Calculated properties

formula  case  functional  remark  result
gas-phase abstraction Ru(MeCp)2 + O → Ru(cyclo[C(CH2)CHCHCHCH])(MeCp) + OH  -  ωB97M-V//ωB97X-D3(BJ)  this method missed its lab check on transition metals' reaction enthalpies  reaction enthalpy ΔHr (298 K) -39.6 kJ mol⁻¹; ΔGr at 1 bar and 100 °C -51.2 kJ mol⁻¹; ΔGr at 1 bar and 200 °C -54.5 kJ mol⁻¹; ΔGr at 1 bar and 300 °C -58.0 kJ mol⁻¹; ΔGr at 1 bar and 400 °C -61.5 kJ mol⁻¹
the gas-phase protolysis Sn(CH3)Cl3 + HCl → SnCl4 + CH4  -  r2SCAN-D4//ωB97X-D3(BJ)  -  reaction enthalpy ΔHr (298 K) -72.8 kJ mol⁻¹
the gas-phase ligand exchange HfI4 + BCl3 → HfClI3 + BCl2I  -  PBE0-D3(BJ)//ωB97X-D3(BJ)  not checked against measurements  reaction enthalpy ΔHr (298 K) 13.6 kJ mol⁻¹
gas-phase protolysis Co(acac)2 + (CH3)3CNH2 → Co((CH3)3CNH)(acac) + Hacac  Hacac: acetylacetone (enol), acac: acetylacetonate  r2SCAN-D4//ωB97X-D3(BJ)  the same calculation in ωB97M-V missed its lab check on transition metals' reaction enthalpies  reaction enthalpy ΔHr (298 K) 137.1 kJ mol⁻¹
gas-phase protolysis Ti(N(CH3)2)2Cl2 + CH3OH → Ti(N(CH3)2)(CH3O)Cl2 + HN(CH3)2  -  ωB97M-V//ωB97X-D3(BJ)  this method missed its lab check on transition metals' reaction enthalpies  reaction enthalpy ΔHr (298 K) -56.4 kJ mol⁻¹; ΔGr at 1 bar and 100 °C -59.1 kJ mol⁻¹; ΔGr at 1 bar and 200 °C -59.2 kJ mol⁻¹; ΔGr at 1 bar and 300 °C -59.2 kJ mol⁻¹; ΔGr at 1 bar and 400 °C -59.0 kJ mol⁻¹
gas-phase protolysis Pt(CH3)3Cp + N2H4 → Pt(NH2NH)(CH3)2Cp + CH4  -  ωB97M-V//ωB97X-D3(BJ)  this method missed its lab check on transition metals' reaction enthalpies  reaction enthalpy ΔHr (298 K) 5.4 kJ mol⁻¹; ΔGr at 1 bar and 100 °C 18.3 kJ mol⁻¹; ΔGr at 1 bar and 200 °C 21.5 kJ mol⁻¹; ΔGr at 1 bar and 300 °C 24.6 kJ mol⁻¹; ΔGr at 1 bar and 400 °C 27.7 kJ mol⁻¹
gas-phase abstraction Al(CH3CH(CH3)O)(CH3)2 + H → Al(CH3C(CH3)O)(CH3)2 + H2  -  CCSD(T)//ωB97X-D3(BJ)  -  reaction enthalpy ΔHr (298 K) -44.3 kJ mol⁻¹
the gas-phase oxidative addition CuCp + HI → CuHCpI  -  PBE0-D3(BJ)//ωB97X-D3(BJ)  the same calculation in ωB97M-V missed its lab check on transition metals' reaction enthalpies; a species has a lower, rearranged form; a species is a high-lying triplet, not what would really form  reaction enthalpy ΔHr (298 K) 21.7 kJ mol⁻¹